DFT results

With LDA, we obtain for O'3-sodium nickelate (C2/m) a total magnetic moment per atom of 0.25 Bohr magnetons per atom.
With HSEsol, we obtain for a two-dimensional (2D) nanosheet of manganese thiophosphate (cell parameters taken from MnPSe3) a total magnetic moment per atom of 1.00 Bohr magnetons per atom.
With PBE+U, we obtain for Eu2Cu6P5 (I4/mmm) a total magnetic moment per atom of 1.07 Bohr magnetons per atom.
With PBE+U, we obtain for Sr3ZnV2O9 (P-3m1) a total magnetic moment per atom of 0.00 Bohr magnetons per atom.
Calculations on ZrMoCo6 (Pmm2) with PBE yield a total magnetic moment per atom of 0.47 Bohr magnetons per atom.
Calculations on vanadium(IV) selenide (P-3m1) with LDA (remark: not the ground state) yield a total magnetic moment per atom of 0.00 Bohr magnetons per atom.
With WC, we obtain for RuCo (P3m1) a total magnetic moment per atom of 0.59 Bohr magnetons per atom.
With PBEsol, we obtain for MgCoTe4 (P21/c) a total magnetic moment per atom of 0.12 Bohr magnetons per atom.